Simulation summary

TiGe (space group #123); rev-vdW-DF2 (remark: without LO-TO splitting); highest optical phonon frequency at Γ: 270 1/cm
Cd2SiO4 (space group #122); r²SCAN; average volume per atom: 13.8 A^3/atom
BiSb3STe5 (space group #160); optB88-vdW; formation energy from the elements: -0.20 eV atom⁻¹
Rh8CuAu (space group #83); GGA-PBEsol; DOS within ~0.4 eV of EF: 1.363 states/eV per atom; G_VRH: 130.5 GPa; Young's modulus (Voigt–Reuss–Hill average): 336.4 GPa; max. Γ phonon freq. (computed cell): 240.2 1/cm; energy of mixing ΔE_mix (reference states: Rh4Cu and Rh4Au, both in space group I4/m): 1.487 meV per atom; Poisson's ratio (Hill): 0.289